Simulation summary

RuSnIn14La16O48 (space group P-1, No. 2) by r2SCANh → volumetric mass density 7.21 g/cm^3
Cu2SrGe2 (space group I4/mmm, No. 139) by r2SCAN meta-GGA → enthalpy of formation -0.40 eV atom⁻¹
Sn2K3CsCl8 (space group P1, No. 1) by r2SCAN meta-GGA → G-modulus 5 GPa, Young's modulus of elasticity 14 GPa
manganese nitrate (space group Pa-3, No. 205) by r2SCAN+rVV10 → magnetic moment per atom 0.00 Bohr magnetons per atom
Al12V (space group P6_3/m, No. 176) by r2SCAN meta-GGA → V/N 15.7 Å³/atom
Y2MgNi2 (space group P4/mbm) by DFT (PBEsol) → volumetric mass density 5.43 g/cm^3, decomposition energy ΔEd (compound minus competing phases) 0 meV/atom, electronic density of states at the Fermi level N(EF) 0.77 per eV per atom
Sn3Cu3Ir4Zr4Sc3Sb4(20-3) (space group C2, No. 5) by r2SCAN meta-GGA (remark: may be polar) → surface energy σ 1.70 J/m^2
ZnPtSr2 (space group P6_3/mmc, No. 194) by r2SCAN+rVV10 → enthalpy of formation -0.61 eV atom⁻¹
Ti7LaBa31BN32 (space group P1, No. 1) by r2SCANh → magnetic moment per atom 0.00 Bohr magnetons per atom
Ru4HgPb3O14 (space group C2, No. 5) by r2SCAN meta-GGA → maximum local magnetic moment 1.17 μ_B, saturation magnetization 0.00 T, magnitude of the spin polarisation of the Fermi-level density of states 0.00 %
Zr8Y7N16 (space group R-3m, No. 166) by DFT (PBEsol) → volumetric mass density 6.55 g/cm^3, decomposition energy ΔEd (compound minus competing phases) 46 meV/atom, electronic density of states at the Fermi level N(EF) 0.19 per eV per atom
Sc2BC2 (space group I4/mmm, No. 139) by r2SCAN meta-GGA → enthalpy of formation -0.70 eV atom⁻¹
PbBi3Ge5O18As (space group P1, No. 1) by HSE06 hybrid DFT → enthalpy of formation -1.48 eV atom⁻¹
Co2Mg7O9 (space group I4/mmm, No. 139) by r2SCAN+U → enthalpy of formation -2.65 eV atom⁻¹
GaHgO2 (space group C2/m, No. 12) by r2SCANh → V/N 13.5 Å³/atom
Ga2Si3O9 (space group P-1, No. 2) by r2SCAN meta-GGA → enthalpy of formation -2.52 eV atom⁻¹
V15KF48 (space group P-1, No. 2) by r2SCAN+U → V/N 12.8 Å³/atom
RbK2TaO8 (space group I-42m, No. 121) by r2SCAN+rVV10 → G-modulus 20 GPa, Young's modulus of elasticity 52 GPa
Y2SiTe4 (space group R-3m, No. 166) by HSE06 hybrid DFT → calculated energy gap 1.40 eV
Sb2O11S2 (space group R32, No. 155) by HSE06 hybrid DFT → calculated energy gap 4.16 eV
ReMo2Ba2KO12 (space group C2/c, No. 15) by r2SCAN meta-GGA → G-modulus 21 GPa, Young's modulus of elasticity 56 GPa
LiB3N (space group P-3m1, No. 164) by r2SCANh → enthalpy of formation -0.45 eV atom⁻¹
AlGa2As3(010) (space group Pmn2_1, No. 31) by the study of adsorption in HSE06 (starting from r2SCAN+rVV10's structures) → adsorption energy E_ads of O at the HSE06 level 1.28 eV, adsorption energy E_ads of S at the HSE06 level 0.07 eV, difference in adsorption energies (O minus S) at the HSE06 level 1.21 eV
Na2CaO4 (space group I-42d, No. 122) by HSE06 hybrid DFT → calculated lowest direct bandgap 4.36 eV, volumetric mass density 2.62 g/cm^3, decomposition energy ΔEd (compound minus competing phases) 14 meV/atom